r2SCAN ΔSCF on r2SCAN+rVV10 geometries gives an O atom (bonded to C and Si of the surface) of reacted atomic O (turned into CH3O (with CH3 from the slab, on Si)) on TMS-silylated amorphous SiO2 with 2.1 O-SiMe3 and 2.1 OH per nm² (coverage 0.69 × 10¹⁴ cm⁻²) (remark: not checked against measurements; one small patch, and a learned potential made the glass; the surface is metastable, as it has a lower form; other products may be lower) an O 1s CLS relative to O coordinated to 2 H in an isolated H2O molecule of -2.93 eV, an initial-state contribution to the oxygen 1s chemical shift from oxygen with 2 bonded hydrogen neighbours in H2O vapour of -0.50 eV and an O 1s BE shift due to final-state effects, referenced to O with 2 bonded H neighbors in H2O vapor of -2.43 eV.